Task: estimate the optB88-vdW result for a (001) slab of aluminum tantalum oxide AlTaO4 (approx. thickness 10 Å, Se instead of the outermost O).
Answer: electron affinity 4.98 eV

Task: estimate the PBEsol result for a substitutional arsenic impurity at the selenium site in a sheet of gallium selenide GaSe (1 of 18 replaced).
Answer: electron affinity 5.44 eV

Q: What does r²SCAN+rVV10 give for a freestanding sheet of rhombohedral AsSbI6 (R3) (2-layer slab)?
A: The electron affinity is 3.97 eV.

Task: estimate the PBE+D3 result for the 4H-SiC (10-10) surface (8.0 Å film with H-terminated surfaces).
Answer: electron affinity 2.27 eV

Q: What does r2SCAN give for the GdFeO3-type ZrBaS3 (100) surface (film thickness 7.1 Å)?
A: The electron affinity is 4.22 eV.

Task: estimate the PBE+D3(BJ) result for a freestanding sheet of tetragonal Ti2CO2 (I-4m2) (3-layer slab).
Answer: electron affinity 5.76 eV

Task: estimate the LDA result for a freestanding sheet of rhombohedral indium gallium sulfide InGaS2 (R3m) (1-layer) (remark: doubtful).
Answer: electron affinity 4.71 eV

Task: estimate the PBEsol result for the beta-Ge3N4 (0001) surface (P6_3/m) (film thickness 6.2 Å).
Answer: electron affinity 5.05 eV

Q: What does PBE0@PBE give for the (0001) surface of CaMg2Bi2 (P-3m1) (15.2 Å film)?
A: The electron affinity is 2.60 eV.

Q: What does LDA give for a sheet of BiSbSe3 (R3m) (1 layer)?
A: The electron affinity is 4.99 eV.

Task: estimate the PBEsol result for the trigonal HfSiC2 (11-20) surface (P3m1) (film thickness 10.1 Å).
Answer: electron affinity 2.49 eV

Q: What does HSE06@PBE give for the (010) surface of GeSiO4 (Cmmm) (15.3 Å film)?
A: The electron affinity is 4.84 eV.

Q: What does LDA give for the rhombohedral In2NP (11-20) surface (R3m) (film thickness 7.6 Å)?
A: The electron affinity is 4.70 eV.

Q: What does PBE give for the (11-20) surface of KO3Br (R3m) (12.1 Å film)?
A: The electron affinity is 2.38 eV.

Task: estimate the PBEsol result for a (010) slab of scandium indium aluminum nitride ScIn2AlN4 (thickness t ≈ 8 Å (ordered-cell indices), As substitution at the outermost N sites).
Answer: electron affinity 4.47 eV

Q: What does PBE give for the monoclinic Ga3AlAs2Bi2 (010) surface (Cm) (film thickness 6.5 Å)?
A: The electron affinity is 4.50 eV.